| Formula | Functional | C–H distance in the transition state, breaking bond [Å] | ν‡ (magnitude of the imaginary frequency, fixed slab) [cm⁻¹] | net adsorbate charge at the transition state from Bader analysis [e] | Change in forward activation energy on including zero-point energy [eV] |
|---|---|---|---|---|---|
| bond scission of adsorbed CH3C(C)C that gives CH2C(C)C* and H* on ruthenium (10-15) | rev-vdW-DF2 | 1.48 | 771 | -1.10 | -0.16 |